Computed values

- an As dangling bond (backed by two Ga) near the interface of Al2O3 on As-terminated GaAs(001), 0.7 Å into the GaAs from interface 1, the upper As-terminated (001) face of GaAs against Al2O3, total charge 0, reaction: among the atoms of As• + HCl, a step that breaks Cl-H and forms As-H and Al-Cl: RPBE (remark: one path at one site in one model; a more direct path may be much lower; not checked against measurements) relative energy of the transition state (zero: separated neutral dangling bond and HCl gas molecule) 1.57 eV
- As dangling bond (back-bonded to two Ga and one In) near the Al2O3/In0.5Ga0.5As(110) interface, 1.0 Å into the In0.5Ga0.5As from interface 1, the upper (110) face of In0.5Ga0.5As against Al2O3, total charge 0, reaction: among the atoms of As• + HCl, a step that breaks As-Ga, Al-O, Al-O, Al-O, Al-Cl and O-H and forms As-Cl, Ga-O, Al-O, Al-H, O-Al, Al-O and Al-H: LC-ωPBE (remark: one path at one site in one model; a more direct path may be much lower; may include a change elsewhere in the stack; not checked against measurements) relative energy of the transition state (zero: separated neutral dangling bond and HCl gas molecule) 2.27 eV